Computed values

When a Se_{O} center in tungstic oxide (WO3) in P2_1/c (Wyckoff position 4e, coordinated by 2 W at 1.97 Å on average) is calculated with r2SCAN with HSE06 band edges (remark: a lower state may be missing; a charge may not be stable; a further charge may be stable), the highest stable charge q is 6 e.